First-principles data

r2SCAN+rVV10 gives Hf(NMe2)4 adsorbed on bare NiAl(110) (coverage 1.08 per nm², intact) a shortest bond length between an Hf atom of the adsorbate and an Ni atom of the surface of 2.68 angstrom, a shortest bond length between an N atom of the adsorbate and an Al atom of the surface of 1.99 angstrom, a largest Δd(Hf-N) on adsorption of 0.301 angstrom and a largest Δd(C-N) on adsorption of 0.032 angstrom.